Calculations on La2Pd3AuSi4 (space group P-4m2) with r2SCAN yield an orbital-resolved DOS at E<sub>F</sub> for La 5d (eV⁻¹ per La atom) of 0.62, an orbital-resolved DOS at E<sub>F</sub> for La 4f (eV⁻¹ per La atom) of 0.086, an orbital-resolved DOS at E<sub>F</sub> for Pd 4d (eV⁻¹ per Pd atom) of 0.20, an orbital-resolved DOS at E<sub>F</sub> for Au 5d (eV⁻¹ per Au atom) of 0.13 and an orbital-resolved DOS at E<sub>F</sub> for Si 3p (eV⁻¹ per Si atom) of 0.36.